DFT results

r²SCAN on HSE06 geometries predicts that the Si_Ga–Si_Ga pair in cubic GaP (charge +1, spin 1/2, about C2v symmetry, nucleus: P with 2 Si at 2.30 to 2.31 Å and 2 Ga at 2.42 Å, 2.3 Å from the atom with the most spin) has a net spin within the atom's Voronoi cell of 0.126 electrons.
DD-PBE0 on HSE06 geometries predicts that the Al_Si–P_Si pair in sinoite (Si2N2O) (charge +1, spin 1/2, about C1 symmetry, nucleus: Si with 1 O at 1.61 Å and 3 N at 1.70 to 1.77 Å, 1.77 Å from the atom with the most spin) has a net spin within the atom's Voronoi cell of -0.006 electrons.
DD-PBE0 on HSE06 geometries gives the Bi_Si–C_Si pair in Si-I (charge 0, spin 1/2, about C3v symmetry, nucleus: Si with 4 Si at 2.35 to 2.36 Å, 5.6 Å from the atom with the most spin, mean of 3 alike) a net spin within the atom's Voronoi cell of 0.009 electrons.
HSE06 gives Sc on the Si site adjacent to vanadium on the Si site in 4H-SiC (space group No. 186) (4H polytype, charge -1, spin 1/2, on the quasi-cubic site of Si and the quasi-cubic site of Si, about C1 symmetry, nucleus: V with 4 C at 1.88 to 2.00 Å, part of the defect and with the most spin) a net spin within the atom's Voronoi cell of 1.024 electrons, a s-orbital spin population in the atom's PAW sphere of 0.009 electrons, a l = 1 component of the spin population in the atom's PAW sphere of 0.001 electrons and an atomic d spin population ρd (PAW sphere) of 0.997 electrons.
PBEsol on HSE06 geometries gives Ti on Hf's site next to Y on Hf's site in monoclinic HfO2 (space group P21/c) (charge 0, spin 1/2, about C1 symmetry, nucleus: Ti with 6 O at 1.84 to 2.15 Å, part of the defect, 2.79 Å from the atom with the most spin) (remark: a lower, rearranged state exists) a net spin within the atom's Voronoi cell of -0.016 electrons.
r²SCAN on HSE06 geometries gives Al on C's site next to O on C's site in C (space group Fd-3m) (charge -2, spin 1/2, about C1 symmetry, nucleus: C with 4 C at 1.53 to 1.55 Å, 2.31 Å from the atom with the most spin) a net spin within the atom's Voronoi cell of 0.046 electrons.
PBEsol on HSE06 geometries gives a Sc_Hf center in zircon-type HfSiO4 (charge 0, spin 1/2, about C1 symmetry, nucleus: Si with 4 O at 1.59 to 1.67 Å, 1.67 Å from the atom with the most spin) (remark: a lower, rearranged state exists) a net spin within the atom's Voronoi cell of -0.006 electrons.
r²SCAN on HSE06 geometries gives a W_i center in alpha-Al2O3 (charge +2, spin 1, about S6 symmetry, nucleus: W with 6 O at 2.08 Å and 2 Al at 2.31 Å, part of the defect and with the most spin) a net spin within the atom's Voronoi cell of 1.433 electrons.
r²SCAN on HSE06 geometries predicts that a Hf_Mg center in rock-salt MgO (charge 0, spin 1, about C2h symmetry, nucleus: Mg with 6 O at 2.07 to 2.11 Å, 3.05 Å from the atom with the most spin, mean of 2 alike) has a net spin within the atom's Voronoi cell of 0.009 electrons.
HSE06 predicts that the F_O–W_Hf pair in ordered Hf0.5Zr0.5O2 (space group No. 7) (polar orthorhombic phase, Hf and Zr in alternate (001) planes, charge +1, spin 1, on the O site with 2 Hf and 1 Zr at a mean 2.11 Å, about C1 symmetry, nucleus: Zr with 7 O at 2.03 to 2.29 Å, 3.38 Å from the atom with the most spin) has a net spin within the atom's Voronoi cell of 0.005 electrons, a s-orbital spin population in the atom's PAW sphere of 0.003 electrons and an atomic d spin population ρd (PAW sphere) of 0.003 electrons.
PBEsol on HSE06 geometries predicts that interstitial vanadium (V, which isn't a vacancy) in diamond-cubic Ge (space group Fd-3m) (at the measured lattice, charge +2, spin 3/2, about Td symmetry, nucleus: Ge with 4 Ge at 2.44 to 2.45 Å, 6.19 Å from the atom with the most spin, mean of 12 alike) has a net spin within the atom's Voronoi cell of 0.004 electrons.
r²SCAN on HSE06 geometries predicts that the F_O–V_O pair in zircon-type ZrSiO4 (charge -2, spin 1/2, about Cs symmetry, nucleus: O with 1 Si at 1.62 Å and 2 Zr at 2.13 to 2.26 Å, 3.88 Å from the atom with the most spin, mean of 2 alike) has a net spin within the atom's Voronoi cell of 0.021 electrons.